Simulation summary

When S-substituted tetragonal HfO$_2$ (P42/nmc) with S on 1.56% of the anion sites (σ = 0, Hf$_{32}$O$_{63}$S supercell) is calculated with r2SCAN+rVV10 (remark: the tetragonal cell is distorted, and is tetragonal only on average), the effective CN of Hf is 6.3, the mean Hf bond length is 2.124 angstrom, the effective CN of O is 3.2, the mean O bond length is 2.124 angstrom, the effective CN of S is 3.9 and the mean S bond length is 2.499 angstrom.

We ran r2SCAN+rVV10 on selenium-substituted monoclinic Hf$_{0.5}$Zr$_{0.5}$O$_2$, space group P21/c, with Se on 6.25% of anion sites (fully relaxed Hf$_{16}$Zr$_{16}$O$_{60}$Se$_4$ supercell, one special quasi-random structure) and found that its effective CN of Hf is 6.7, its mean Hf bond length is 2.143 angstrom, its effective CN of Zr is 6.2, its mean Zr bond length is 2.159 angstrom, its effective CN of O is 3.4 and its mean O bond length is 2.147 angstrom.

When cubic zinc-blende Al$_{0.67}$Sc$_{0.33}$N with 8.33% of the cations substituted by Zn and 8.33% by Hf (fully relaxed Al$_{24}$Sc$_{16}$Hf$_4$Zn$_4$N$_{48}$ supercell, one special quasi-random structure) is calculated with r2SCAN+rVV10, the effective CN of Hf is 4.0, the mean Hf bond length is 2.038 angstrom, the effective CN of N is 3.8 and the mean N bond length is 1.976 angstrom.